DFT results

[r²SCAN] monoclinic AsAtO5 [Cc]: volume = 16 Å³/atom
[HSE06] monoclinic CuTcF7 [C2/c]: computed band gap = 2.3 eV
[r²SCAN] rhombohedral NaLiHg2F6 [R-3]: electrons per atom (filled shells, Hg 5d) = 9.9, band centre from the valence band top (filled shells, Hg 5d) = -3.45 eV, electrons per atom (filled shells, F 2p) = 5.7, band centre from the valence band top (filled shells, F 2p) = -1.65 eV
[r²SCAN] tetragonal Zr2NbGe2 [P4/mbm]: resistivity times mean free path along worst axis = 22.7 ×10⁻¹⁶ Ω m²
[r²SCAN] orthorhombic Hf3Ga2Sb [Pbcm]: volume = 19 Å³/atom
[r²SCAN] tetragonal Ra2AgScO4 [P4/mmm]: hole mass (in the ab plane) = 1.3 m_e, hole mass (along c) = 1.4 m_e
[r²SCAN+U] tetragonal GeVO4 [I41md]: bulk over shear modulus = 1.82, longitudinal sound speed = 9.08 km/s, transverse sound speed = 5.11 km/s, mean sound speed = 5.69 km/s, Debye temperature = 798 K, minimum lattice thermal conductivity = 2.4 W/(m K)
[r²SCAN] tetragonal Ca2IrAgC [P4/mmm]: mean Bader charge (Ca) = 1.42 e, mean Bader charge (Ir) = -0.65 e, mean Bader charge (Ag) = -0.90 e, mean Bader charge (C) = -1.28 e
[r²SCAN+U] cubic perovskite BaVO3: interband ε2 (0.5 eV) = 0.50, interband ε2 (0.75 eV) = 0.10, interband ε2 (1 eV) = 0.03, interband ε2 (1.25 eV) = 0.01, interband ε2 (1.5 eV) = 0.04, interband ε2 (2 eV) = 0.17
[r²SCAN] tetragonal HfPtAl5 [P4/mmm]: mean Bader charge (Hf) = 0.84 e, mean Bader charge (Pt) = -4.45 e, mean Bader charge (Al) = 0.72 e
[r²SCAN] tetragonal HfTiMnCo [P4mm]: elastic constant (C11) = 335 GPa, elastic constant (C12) = 81.7 GPa, elastic constant (C13) = 86.0 GPa, elastic constant (C33) = 334 GPa, elastic constant (C44) = 64.6 GPa, elastic constant (C66) = 73.5 GPa
[r²SCAN+rVV10] tetragonal LaSnS [P4/nmm]: volume = 26 Å³/atom
[r²SCAN+rVV10] La2YAuTe5 [Cmc21]: volume = 31 Å³/atom
[r²SCAN] orthorhombic PrCo3P2 [Pmmn]: volume = 14 Å³/atom
[r²SCAN+rVV10] triclinic InI2Br [P-1]: formation energy = -0.7 eV/atom
[r²SCAN+rVV10 shifted to the HSE06 gap] orthorhombic CdZnSe2 [Pmn21]: computed onset above band gap = 0.14 eV, onset of direct absorption at 10 per μm = 3.42 eV, direct absorption at 589 nm = 2.6 per μm, efficiency of an ideal solar cell 0.5 μm thick by direct absorption = 22.3 %
[r²SCAN+rVV10] monoclinic Cs6AlAs3 [P21/m]: electron mass (at 18° from [101]) = 0.28 m_e, electron mass (at 9° from [10−1]) = 0.34 m_e, electron mass (along b) = 0.59 m_e
[r²SCAN] monoclinic Li2Pb3PaS6 [C2/m]: mean electron effective mass = 1.40 m_e
[r²SCAN] monoclinic Mg8Zn2Sn [C2/m]: permittivity at 633 nm (ε1) = -27, permittivity at 633 nm (ε2) = 29
[HSE06] monoclinic K3Tl3AgBr8 [C2/m]: computed band gap = 0.6 eV
[r²SCAN+rVV10] monoclinic Ba3Ag2P4 [C2/m]: field gradient Vzz (Ag) = 16.7 ×10²¹ V/m², field gradient's asymmetry (Ag) = 0.19
[r²SCAN] CuAlTiS4 [Imma]: states at the Fermi level per eV per atom of its element (Cu 3d) = 0.052, states at the Fermi level per eV per atom of its element (Al 3p) = 0.001, states at the Fermi level per eV per atom of its element (Ti 3d) = 0.070, states at the Fermi level per eV per atom of its element (S 3p) = 0.028
[r²SCAN] hexagonal LaNi3GaB [P6/mmm]: quadrupole coupling size (Ga) = 29.3 MHz, highest NQR line (Ga) = 14.7 MHz, field gradient Vzz (B) = 0.15 ×10²¹ V/m², field gradient's asymmetry (B) = 0.00, quadrupole coupling size (B) = 0.144 MHz, highest NQR line (B) = 0.072 MHz
[r²SCAN+U] monoclinic Ba2Cu2PtO6 [Cm]: nearest neighbours (Cu–O) = 1.83 Å, nearest neighbours (Pt–O) = 2.00 Å, nearest neighbours (Ba–O) = 2.68 Å